| crystal | space group | functional | result |
|---|---|---|---|
| LaAu2InAl | P4/nmm | r2SCAN | number of 5s electrons per indium atom in filled states 1.2; occupied In 5s band centre relative to E_F -5.68 eV; number of 5p electrons per indium atom in filled states 2.2; occupied In 5p band centre relative to E_F -2.96 eV; number of 3p electrons per aluminum atom in filled states 2.4; occupied Al 3p band centre relative to E_F -2.97 eV |
| tetragonal LaRh2B2 | No. 139 | r2SCAN | bulk modulus B 133 GPa |
| hexagonal Ca3AgAl3Si2 | No. 189 | r2SCAN | ε_1 at 633 nm 13; imaginary dielectric function ε_2(633 nm) 32 |
| orthorhombic Sr2MgBiSb | No. 36 | r2SCAN + SOC | spin splitting ΔE_VB 20 meV; k-linear spin-splitting coefficient of the valence band 0.58 eV Å; spin-splitting energy ΔE (CB) 0.00 meV; linear spin-splitting coefficient of the conduction band 0.25 eV Å |